PBE0-D3(BJ)//ωB97X-D3(BJ) predicts that the gas-phase reaction TaBr5 + HCOOH → Ta(HCOO)Br4 + HBr (remark: the same calculation in ωB97M-V missed its lab check on activation energies) has an enthalpic barrier at 298 K from infinitely separated reactants along the singlet reaction path of 2.3 kJ mol⁻¹. ωB97M-V//ωB97X-D3(BJ) gives the gas-phase protolysis WH2Cp2 + HCOOH → WH(HCOO)Cp2 + H2 (remark: this method missed its lab check on activation energies) an enthalpic barrier at 298 K from infinitely separated reactants along the singlet reaction path of 144.7 kJ mol⁻¹. ωB97M-V//ωB97X-D3(BJ) gives the gas-phase reaction WF6 + SiH3NHSiH3 → W(N(SiH3)2)F5 + HF (second reactant: a molecular model of an imide bridge; surface modeled: silicon nitride) (remark: not checked against measurements) an enthalpic barrier at 298 K from infinitely separated reactants along the singlet reaction path of 104.5 kJ mol⁻¹. PW6B95-D3(BJ)//ωB97X-D3(BJ) predicts that the gas-phase reaction WF6 + CH3OH → W(CH3O)F5 + HF (remark: the same calculation in ωB97M-V missed its lab check on activation energies) has an enthalpic barrier at 298 K from infinitely separated reactants along the singlet reaction path of 52.5 kJ mol⁻¹. r2SCAN-D4//ωB97M-V gives the gas-phase reaction BH2(vinyl) → BH3 + C2H2 (remark: not checked against measurements; the saddle lies below the separated products) a single-step enthalpy barrier at 298 K of 161.9 kJ mol⁻¹. r2SCAN-D4//ωB97X-D3(BJ) gives the metathesis reaction SiHCl3 + Al(C2H5)3 → SiHCl2CH2CH3 + Al(C2H5)2Cl in the gas phase (remark: not checked against measurements) an enthalpic barrier at 298 K from infinitely separated reactants along the singlet reaction path of 45.8 kJ mol⁻¹. PW6B95-D3(BJ)//ωB97X-D3(BJ) (ωB97X-V for some structures) predicts that the gas-phase silylation MoCl4 + SiHCl3 → Mo(SiCl3)Cl3 + HCl (remark: not checked against measurements) has an activation enthalpy at 298 K relative to the separated reactants on the triplet surface of 145.2 kJ mol⁻¹. PBE0-D3(BJ) gives the gas-phase reaction Ti(OMe)3(OiPr) → Ti(OH)(OMe)3 + propene (remark: not checked against measurements) a single-step enthalpy barrier at 298 K of 244.4 kJ mol⁻¹ and a ΔS‡ (298 K, 1 bar), one step of -1 J/(mol K). r2SCAN-D4//ωB97X-D3(BJ) predicts that the gas-phase ligand exchange MoO2Br2 + Al(C2H5)3 → MoO2(C2H5)Br + Al(C2H5)2Br (remark: not checked against measurements) has an enthalpic barrier at 298 K from infinitely separated reactants along the singlet reaction path of -50.9 kJ mol⁻¹. ωB97M-V//PBE0-D3(BJ) gives the gas-phase reaction Bi(OMe)3 + H2O → Bi(OH)(OMe)2 + MeOH (remark: not checked against measurements; the barrier from the reactants' complex may be much higher) a single-step enthalpy of the transition state relative to separated reactants at 298 K of 17.2 kJ mol⁻¹, a one-step Gibbs free energy barrier at 298 K and 1 bar relative to the separated reactants of 60 kJ mol⁻¹, a one-step Gibbs free energy barrier at 500 K and 1 bar relative to the separated reactants of 92 kJ mol⁻¹ and a one-step Gibbs free energy barrier at 700 K and 1 bar relative to the separated reactants of 124 kJ mol⁻¹. CCSD(T)//PBE0-D3(BJ) gives the gas-phase reaction ZrBr4 + H2O → ZrBr3(OH) + HBr (remark: not checked against measurements; the barrier from the reactants' complex may be much higher) a single-step enthalpy of the transition state relative to separated reactants at 298 K of 23.6 kJ mol⁻¹. CCSD(T)//PBE0-D3(BJ) gives the gas-phase reaction Zn(OiPr)2 + H2O → Zn(OH)(OiPr) + iPrOH (remark: not checked against measurements; the saddle lies below the separated products; the reactants first form a complex; the barrier from the reactants' complex may be much higher) a single-step enthalpy of the transition state relative to separated reactants at 298 K of -26.4 kJ mol⁻¹. r2SCAN-D4//PBE0-D3(BJ) predicts that the gas-phase reaction Fe(dmap)3 + H2O → Fe(OH)(dmap)2 + Hdmap (dmap: 1-dimethylamino-2-propoxo) (remark: not checked against measurements; the saddle lies below the separated products; the reactants first form a complex; the barrier from the reactants' complex may be much higher) has a single-step enthalpy of the transition state relative to separated reactants at 298 K of -13.0 kJ mol⁻¹. PBE0-D3(BJ)//ωB97X-D3(BJ) predicts that the gas-phase ligand exchange InCp + Al(CH3)3 → In(CH3) + Al(CH3)2Cp (remark: not checked against measurements; the saddle lies below the separated products; a lower saddle may exist) has an enthalpic barrier at 298 K from infinitely separated reactants along the singlet reaction path of 83.2 kJ mol⁻¹. ωB97M-V//PBE0-D3(BJ) in PySCF gives the gas-phase reaction SeH(OH) → Se + H2O (remark: not checked against measurements; the products need a change of spin) a single-step enthalpy barrier at 298 K of 181.1 kJ mol⁻¹. ωB97M(2)//PBE0-D3(BJ) predicts that the gas-phase reaction TeHMe → Te + CH4 (remark: not checked against measurements; the products need a change of spin) has a single-step enthalpy barrier at 298 K of 168.1 kJ mol⁻¹. ωB97M-V//PBE0-D3(BJ) predicts that the gas-phase reaction SnH3(nPr) → SnH2 + C3H8 (remark: not checked against measurements) has a single-step enthalpy barrier at 298 K of 232.4 kJ mol⁻¹, a Gibbs free energy of activation at 298 K and 1 bar (one step) of 231 kJ mol⁻¹, a Gibbs free energy of activation at 500 K and 1 bar (one step) of 230 kJ mol⁻¹ and a Gibbs free energy of activation at 700 K and 1 bar (one step) of 229 kJ mol⁻¹. r2SCAN-D4//ωB97X-D3(BJ) predicts that the gas-phase reaction Si(CH3)3(NHSi(CH3)3) + Si(OH)(OSiH3)3 → Si(CH3)3(OSi(OSiH3)3) + Si(CH3)3(NH2) (second reactant: a molecular model of a lone silanol; surface modeled: silica) (remark: not checked against measurements) has an enthalpic barrier at 298 K from infinitely separated reactants along the singlet reaction path of 48.8 kJ mol⁻¹. ωB97M-V//PBE0-D3(BJ) predicts that the gas-phase reaction SiH3(iPr) → SiH4 + propene (remark: not checked against measurements) has a single-step enthalpy barrier at 298 K of 329.6 kJ mol⁻¹, a Gibbs free energy of activation at 298 K and 1 bar (one step) of 331 kJ mol⁻¹, a Gibbs free energy of activation at 500 K and 1 bar (one step) of 333 kJ mol⁻¹ and a Gibbs free energy of activation at 700 K and 1 bar (one step) of 334 kJ mol⁻¹. ωB97M(2)//PBE0-D3(BJ) predicts that the gas-phase reaction GaH2(SiH3) → GaH + SiH4 (remark: not checked against measurements) has a single-step enthalpy barrier at 298 K of 159.2 kJ mol⁻¹. ωB97M-V//ωB97X-D3(BJ) gives the gas-phase reaction CH3C(O)OH + Si(NH2)(OSiH3)3 → NH3 + Si(OSiH3)3(OC(O)(CH3)) (second reactant: a molecular model of an amino group on oxide; surface modeled: silicon oxynitride) (remark: not checked against measurements) an enthalpic barrier at 298 K from infinitely separated reactants along the singlet reaction path of -16.2 kJ mol⁻¹. r2SCAN-D4//PBE0-D3(BJ) gives the gas-phase reaction MoF6 + H2 → MoHF5 + HF (remark: not checked against measurements) a single-step enthalpy of the transition state relative to separated reactants at 298 K of 159.3 kJ mol⁻¹. ωB97M(2)//PBE0-D3(BJ) predicts that the gas-phase reaction La(OMe)3 + H2O → La(OH)(OMe)2 + MeOH (remark: not checked against measurements; the saddle lies below the separated products; the reactants first form a complex; the barrier from the reactants' complex may be much higher) has a single-step enthalpy of the transition state relative to separated reactants at 298 K of -63.4 kJ mol⁻¹. PBE0-D3(BJ) predicts that the gas-phase reaction SiH3Me + HF → SiH3F + CH4 (remark: not checked against measurements; the barrier from the reactants' complex may be much higher) has a single-step enthalpy of the transition state relative to separated reactants at 298 K of 138.7 kJ mol⁻¹ and an Eyring activation entropy of one step at 298 K and 1 bar, with separated reactants as reference of -136 J/(mol K). CCSD(T)//ωB97X-D3(BJ) gives the gas-phase silylation reaction InCl3 + Si2H6 → In(SiH3)Cl2 + SiH3Cl (remark: not checked against measurements; its basis overbinds saddles with such heavy atoms, so the barrier is probably too low) an enthalpic barrier at 298 K from infinitely separated reactants along the singlet reaction path of 108.5 kJ mol⁻¹. r2SCAN-D4//ωB97X-D3(BJ) predicts that the gas-phase reaction Ru(C2H5)Cp(CO) + SiH3NHSiH3 → RuH(N(SiH3)2)(C2H5)Cp(CO) (second reactant: a molecular model of an imide bridge; surface modeled: silicon nitride) (remark: not checked against measurements) has an enthalpic barrier at 298 K from infinitely separated reactants along the singlet reaction path of 45.4 kJ mol⁻¹. ωB97M-V//ωB97X-D3(BJ) gives the gas-phase reaction WCl6 + HI → WCl5I + HCl (remark: this method missed its lab check on activation energies) an enthalpic barrier at 298 K from infinitely separated reactants along the singlet reaction path of 124.3 kJ mol⁻¹. CCSD(T)//PBE0-D3(BJ) gives the gas-phase reaction Ta(iPr)Cl4 → TaHCl4 + propene (remark: not checked against measurements; the saddle lies below the separated products) a single-step enthalpy barrier at 298 K of 97.6 kJ mol⁻¹. PBE0-D3(BJ)//ωB97X-D3(BJ) predicts that the gas-phase reaction NbF5 + HI → NbF4I + HF (remark: the same calculation in ωB97M-V missed its lab check on activation energies) has an enthalpic barrier at 298 K from infinitely separated reactants along the singlet reaction path of 36.2 kJ mol⁻¹. r2SCAN-D4//ωB97X-D3(BJ) predicts that the homogeneous gas reaction AlH(CH3)2 + CH3 → AlH(CH2)(CH3) + CH4 (abstraction route) (remark: the same calculation in ωB97M-V missed its lab check on activation energies) has an enthalpy barrier at 298 K with respect to the free reactants on the doublet potential energy surface of 30.1 kJ mol⁻¹. r2SCAN-D4//ωB97X-D3(BJ) predicts that the gas-phase reaction SiH3N(CH3)2 + HCOOH → SiH3OCHO + HN(CH3)2 (remark: the same calculation in ωB97M-V missed its lab check on activation energies; the saddle lies below the separated products) has an enthalpic barrier at 298 K from infinitely separated reactants along the singlet reaction path of -41.3 kJ mol⁻¹. ωB97M-V//ωB97X-D3(BJ) gives the gas-phase reaction HF + cyclo[OSiH2OSiH2OSiH2] → HOSiH2OSiH2OSiH2F (second reactant: a molecular model of a siloxane ring of three Si; surface modeled: silica) (remark: not checked against measurements) an enthalpic barrier at 298 K from infinitely separated reactants along the singlet reaction path of 62.1 kJ mol⁻¹.